Computed values

HSE06 run on ZrO2 on Si(001) with an interfacial SiO2 layer, Zr atom (bonded to 5 O at 1.90 to 2.21 Å; 2.8 Å into the amorphous ZrO2 from the SiO2/ZrO2 interface nearest the channel's lower face) in a stack (remark: one small model of the interface) finished: zirconium partial atomic charge (IAO scheme, ground state) = 1.64 e
HSE06 run on (100)-oriented orthorhombic Hf0.5Zr0.5O2 on amorphous SiO2, Zr atom (bonded to 7 O at 2.03 to 2.26 Å; 6.3 Å into the orthorhombic Hf0.5Zr0.5O2 from the interface) in a stack (remark: one small model of the interface; the alloy is an ordered stand-in) finished: zirconium partial atomic charge (IAO scheme, ground state) = 1.62 e
HSE06 run on a-ZrO2 on a-SiO2, Zr atom (bonded to 7 O at 2.04 to 2.36 Å; 0.3 Å into the amorphous ZrO2 from the interface) in a stack (remark: one small model of the interface) finished: zirconium partial atomic charge (IAO scheme, ground state) = 1.68 e
HSE06 run on a-ZrO2 on a-Al2O3, Zr atom (bonded to 7 O at 2.02 to 2.28 Å; 3.0 Å from the defect's centre; 3.2 Å into the amorphous ZrO2 from the interface) at an O vacancy (charge +2; 1.7 Å into the amorphous ZrO2 from the interface) in a stack (remark: one small model of the interface; includes a wider rearrangement of the stack) finished: zirconium partial atomic charge (IAO scheme, ground state) = 1.64 e